Computed values

PBEsol on HSE06 geometries gives an In–Li defect pair (In<sub>Ga</sub>–Li<sub>Ga</sub>) in wurtzite GaN (charge -1, spin 1/2, about Cs symmetry, nucleus: Ga with 4 N at 1.93 to 1.97 Å, 1.94 Å from the atom with the most spin) a ⁶⁹Ga quadrupole coupling constant of 14.5 MHz and a N↑ − N↓ in the atom's Voronoi cell of -0.004 electrons.